compound; symmetry; case; method; remark; result
reaction SiH3OC(CH3)(CHC(CH3)(O))* → SiH2OC(CH3)(CHC(CH3)(O))* + H* on Sc/Si-terminated ScSi(010) (axes c < a < b); -; -; RPBE//rev-vdW-DF2; it probably has a faster way to split; apparent activation barrier, referenced to the gas-phase reactant -1.20 eV
the gas-phase reaction Al(CH3CH(CH3)O)(CH3)2 + SiH(OSiH3)3 → Al(Si(OSiH3)3)(CH3)2 + CH3CH(CH3)OH; -; "second reactant: a molecular model of a hydride; surface modeled: silica"; transition-state theory with Eckart tunneling on ωB97M-V//ωB97X-D3(BJ); "not checked against measurements; another of the model's groups binds in the highest saddle, which may lie too low"; "log10 P_rxn (per collision, T = 100 °C, high-pressure limit) -23.1; log10 P_rxn (per collision, T = 200 °C, high-pressure limit) -19.6; log10 P_rxn (per collision, T = 300 °C, high-pressure limit) -17.4; log10 P_rxn (per collision, T = 400 °C, high-pressure limit) -15.8"
wurtzite Al0.75Sc0.25N with Y on 8.33% of the cation sites; -; (0001) film at -1% biaxial strain, one quasi-random Al32Sc12Y4N48 cell, lowest unconstrained path found for polarization reversal in 48 formula units; HSE06 on r²SCAN+rVV10 geometries; -; calculated E_gap (at the transition state) 4.38 eV
fluorinated m-HfO2(-111) with 18.3 F/nm²; -; etch step *HfF4 + HCl(g) → *HfF4-Cl + H (on 1 O) (HCl splitting its H-Cl bond), at a site where one Hf atom starts bonded to O at 1.96, O at 1.98, O at 2.22, F at 2.01, F at 2.05, F at 2.14, F at 2.34 Å, 1.31 nm² cell; rev-vdW-DF2//r²SCAN+rVV10; "not checked against measurements; the surface is metastable, as it has a lower form"; "activation energy from the adsorbed state 1.19 eV; apparent activation barrier relative to the separated reactants 0.90 eV; activation energy of the reverse reaction 0.00 eV; Ea,overall (largest rise from any state to a later one) 1.19 eV"
a-Si3N4 with 4.3 NH2/nm² and 4.3 NH/nm²; -; tetrakis(dimethylamido)hafnium adsorbed, 1.16 nm² cell, gas at 10 Pa; transition-state theory on r²SCAN+rVV10; "not checked against measurements; one patch of a glass that a learned potential made; the adsorbed molecule has a nearly broken bond; the slab has a lower form"; log10 θ_mol,eq (fractional, non-reactive) at 250 °C -8.9
amorphous TiO2 surface with an OH density of 4.1 nm⁻²; -; (cyclopentadienyl)trimethoxohafnium adsorbed, 1.46 nm² cell; transition-state theory on optB88-vdW//r²SCAN+rVV10; "not checked against measurements; one patch of a glass that a learned potential made"; "Arrhenius desorption activation energy of the intact molecule at 250 °C 2.09 eV; log10 of the rate coefficient for molecular desorption in s⁻¹ at 150 °C -1.1; log10 of the rate coefficient for molecular desorption in s⁻¹ at 250 °C 3.7; log10 of the rate coefficient for molecular desorption in s⁻¹ at 350 °C 6.9; log10 of the rate coefficient for molecular desorption in s⁻¹ at 450 °C 9.3"
formation of [Ag(C3H4N2)(H2O)2]⁺ from [Ag(H2O)5]⁺ and C3H4N2 in water with loss of 3 H2O; -; ligand, in any protonation state: imidazole; ωB97M-V/C-PCM//B3LYP-D4 with no outer waters; "the same calculation in ωB97M-V/SMD missed its lab check; a structure keeps a stray imaginary mode"; log K for binding at 25 °C 4.7
a-Ta2O5 (4.7 OH/nm²); -; "band of the O-H stretch of OH bonded to two Ta (the higher in wavenumber of 2 such; one mode per cell), 1.3 nm² cell"; r²SCAN+rVV10; "not checked against measurements; one small patch, and a learned potential made the glass"; IIR per cell (E ⊥ surface) 19 km/mol
gaseous NiF(OH)⁻; -; doublet, anion of: fluoro(hydroxo)nickel; ωB97X-D3(BJ); -; "Hirshfeld charge of the nickel atom -0.13 e; Hirshfeld charge of the fluorine atom -0.46 e; sum of Hirshfeld atomic charges over the OH ligand -0.42 e; unpaired spin population on nickel from Hirshfeld analysis 0.93; unpaired spin population on fluorine from Hirshfeld analysis 0.03; Hirshfeld spin population of the OH ligand 0.04"
non-crystalline In–Ga–Zn oxide with [In]:[Ga]:[Zn] = 2:1:2; -; "Zn atom (bonded to 4 O; 3.32 Å from the defect) at an O vacancy holding one H (charge +1; as H on metal; the missing O was bonded to 2 In and 2 Zn; nearest metals Zn at 1.8 Å, Zn at 1.9 Å, In at 2.2 Å, In at 2.6 Å and Ga at 3.4 Å)"; LAK on r²SCAN geometries; "such values missed their lab check; a learned potential made the glass"; QCC C_Q for Zn-67 11.0 MHz
OH-terminated amorphous SiO2 (4.1 OH nm⁻²); -; "surface O atom (bonded to Si, and to C of the adsorbate; 2.3 Å below the adsorbate-free surface's top heavy atom) beside reacted C2H2 (inserted into a surface Si-O bond), coverage 0.69 per nm²"; PBEsol ΔSCF on r²SCAN+rVV10 geometries; "its lab check passed, but had no case like this; one small patch, and a learned potential made the glass; the surface is metastable, as it has a lower form; other products may be lower"; "O 1s BE (vs. E_vac of the adsorbate-free surface, one-point calibration to experiment) 538.70 eV; O 1s chemical shift referenced to the substrate's own O 1s line 0.54 eV"
diamond cubic Si; Fd-3m; interstitial H next to interstitial H, charge 0, nearly D2d symmetry, local vibrational mode: the 3rd highest of 4, mainly a rattling of the whole H2 molecule; RPBE at r²SCAN's lattice; -; harmonic frequency calculated in the 64-atom host supercell with one k-point 749 cm⁻¹
the reaction CH3NC* → CH2NC* + H* on Ir(111); -; -; r²SCAN+rVV10//rev-vdW-DF2; the same calculation in rev-vdW-DF2 missed its lab check; activation barrier relative to the adsorbed reactant 0.71 eV
Ni3Si; Pm-3m; C interstitial (C_i), under 1 bar each of CH4 and H2, if no compound forms; r²SCAN; not checked against measurements; "base-10 logarithm of the solid solubility of carbon at 100 °C in atoms per matrix atom -29.6; base-10 logarithm of the solid solubility of carbon at 400 °C in atoms per matrix atom -14.5; base-10 logarithm of the solid solubility of carbon at 800 °C in atoms per matrix atom -7.2"
2H-MoS2 (P63/mmc) substitutionally doped with vanadium to 3.7×10²⁰ cm⁻³ (2% of the molybdenum sites); -; bulk layered crystal, periodic array of neutral dopants, at the undoped r2SCAN+rVV10 lattice, no spin-orbit coupling; r²SCAN on r²SCAN+rVV10 geometries; not checked against measurements; "doping-induced valence band edge shift (aligned at the host cores) 0.049 eV; spectral weight retained by the valence band edge 97 %; VBM weight on V 3.6 %; shift of the conduction band minimum on doping, referenced to the host atomic cores 0.021 eV; remaining spectral weight at the bottom of the conduction band 99 %; vanadium character of the conduction band edge 0.9 %"
InGaZnO4 (amorphous, low density, 5.53 g/cm³); -; "Ga atom (bonded to 5 O; 3.76 Å from the defect) at interstitial H (charge -1; as H on metal; nearest metals Zn at 1.6 Å, Zn at 1.7 Å, In at 3.2 Å, In at 3.4 Å and Zn at 3.4 Å)"; r²SCAN; "not checked against measurements; a learned potential made the glass; usually not the lowest form at this charge; without the cell's charged background, about 0.2 eV higher per unit of positive charge; with the core hole its sign may differ"; "initial-state contribution to the Ga 1s binding energy shift from the average over Ga atoms in the defect-free film 0.17 eV; initial-state ΔBE(Ga 1s) vs. the same atom without the defect 0.09 eV"